Calculated properties

Within rev-vdW-DF2, monoclinic VSn2S2Te2Se2 (C2/m, no. 12) is found to have a density of states within about 0.2 eV of the Fermi level of 0.539 states/eV per atom, a spin polarisation near the Fermi level of 35.45 % and a largest spin moment on one atom of 0.933 μB. Within DFT (PBEsol), orthorhombic SrCuSe2 (Cmcm, no. 63) is found to have a density of states within about 0.2 eV of the Fermi level of 0.144 states/eV per atom. Within MGGAC, cubic Laves phase TiCr2 (remark: doubtful: the k-mesh, or the interpolation on it, may be too coarse) is found to have a density of states within about 0.2 eV of the Fermi level of 0.477 states/eV per atom. Within DFT (r2SCAN), Ru6Co (R-3m) (at 1.5 GPa) is found to have a density of states within about 0.2 eV of the Fermi level of 1.103 states/eV per atom, a spin polarisation near the Fermi level of 21.30 % and a largest spin moment on one atom of 1.798 μB. Within AM05, orthorhombic Pt5ZnAl2 (Cmmm, no. 65) is found to have a density of states within about 0.2 eV of the Fermi level of 0.165 states/eV per atom. trigonal Cs2LiVI6 (P-3m1, no. 164) (ε = +3% along [0001], all other strain components zero) was studied in vdW-DF2, where its density of states within about 0.2 eV of the Fermi level equals 0.730 states/eV per atom, its spin polarisation near the Fermi level equals 99.28 %, its largest spin moment on one atom equals 2.192 μB, its energy relative to the unstrained cell equals 3.027 meV/atom and its uniaxial stress, positive in tension equals 0.719 GPa. rhombohedral KAgCl3 (R-3c, no. 167) (R-3c before relaxation) was studied in rSCAN, where its density of states within about 0.2 eV of the Fermi level equals 0.269 states/eV per atom. tetragonal NbTiN (P4/nmm, no. 129) was studied in hybrid DFT (HSE06), where its density of states within about 0.2 eV of the Fermi level equals 0.273 states/eV per atom, its shear modulus (Hill average) equals 104.7 GPa, its Young's modulus (Hill average) equals 272.0 GPa, its elastic constant C11 equals 403.2 GPa, its elastic constant C12 equals 179.9 GPa and its elastic constant C13 equals 150.3 GPa. tetragonal IrTi4Al5 (P4/mmm, no. 123) was studied in hybrid DFT (HSE06), where its density of states within about 0.2 eV of the Fermi level equals 0.542 states/eV per atom, its shear modulus (Hill average) equals 86.59 GPa, its Young's modulus (Hill average) equals 214.1 GPa, its elastic constant C11 equals 262.8 GPa, its elastic constant C12 equals 66.00 GPa and its elastic constant C13 equals 95.58 GPa. Within vdW-DF3-opt1, tetragonal Sc4Au3Cu (P4/mmm, no. 123) is found to have a density of states within about 0.2 eV of the Fermi level of 0.771 states/eV per atom. tetragonal Ir2Ni4Sn2C (P4/mmm, no. 123) was studied in rSCAN, where its density of states within about 0.2 eV of the Fermi level equals 0.614 states/eV per atom. rhombohedral NbSn2S6 (R-3, no. 148) was studied in hybrid DFT (HSE06), where its density of states within about 0.2 eV of the Fermi level equals 0.211 states/eV per atom. Within rev-vdW-DF2, cubic TiCo4Pt (F-43m, no. 216) is found to have a density of states within about 0.2 eV of the Fermi level of 1.545 states/eV per atom, a spin polarisation near the Fermi level of -71.60 % and a largest spin moment on one atom of 1.429 μB. MgHfCu4 (F-43m) was studied in LDA (VWN), where its density of states within about 0.2 eV of the Fermi level equals 0.363 states/eV per atom. BaPdSiGe2 (I4mm) was studied in v2-sregTM, where its density of states within about 0.2 eV of the Fermi level equals 0.396 states/eV per atom. Within WC, cubic PdIn (Pm-3m, no. 221) is found to have a density of states within about 0.2 eV of the Fermi level of 0.365 states/eV per atom and a mean Fermi velocity of 9.630 10⁵ m/s.